Calculations on the (100) surface of Ta2Ga3 in P4/m (15.8 Å film) with r2SCAN yield a theoretical band gap Eg of 0.00 eV. With HSE06, we obtain for BP in Fm-3m a theoretical band gap Eg of 0.00 eV. In the lab, BP (zinc blende, F-43m) shows a band gap of 2.0 eV. With PBEsol, we obtain for monoclinic ordered Cd0.4Hg0.2Zn0.4Se0.2S0.8 in No. 8 a theoretical band gap Eg of 0.93 eV. With HSE06@PBE, we obtain for rhombohedral PbCdSSe(11-20) in No. 160 (film thickness 4.1 Å) a theoretical band gap Eg of 2.69 eV.